First-principles data

At the r²SCAN+rVV10 level, In2ZrS3 [P21/m] shows an electron effective mass for density of states calculations of 2.5 m_0, a N_C (300 K) of 9.7e+19 per cm³, an energy separation between the two lowest conduction bands of 0.00 eV, an effective hole mass of 0.39 m_0, a m*_DOS,h of 1.0 m_0 and an effective density of states at the valence band edge at 300 K of 2.6e+19 per cm³. According to r2SCAN, cubic Cs₄CaU₃O₁₂ [Im3̄m] has an electron effective mass for density of states calculations of 28 m_0, a N_C (300 K) of 3.8e+21 per cm³, an energy separation between the two lowest conduction bands of 0.00 eV, an effective hole mass of 2.2 m_0, a m*_DOS,h of 3.9 m_0 and an effective density of states at the valence band edge at 300 K of 1.9e+20 per cm³. According to r²SCAN+rVV10, orthorhombic Na₄AgBr₅ [Immm] has an electron effective mass for density of states calculations of 0.36 m_0, a N_C (300 K) of 5.3e+18 per cm³, an energy separation between the two lowest conduction bands of 1.89 eV, an effective hole mass of 1.4 m_0, a m*_DOS,h of 6.1 m_0 and an effective density of states at the valence band edge at 300 K of 3.8e+20 per cm³. At the r²SCAN+U+rVV10 level, monoclinic FeGaCl₆ [Cm] shows an electron effective mass for density of states calculations of 19 m_0, a N_C (300 K) of 2e+21 per cm³, an energy offset of the next same-spin conduction band of 0.00 eV, an effective hole mass of 7.2 m_0, a m*_DOS,h of 11 m_0 and an effective density of states at the valence band edge at 300 K of 9.3e+20 per cm³.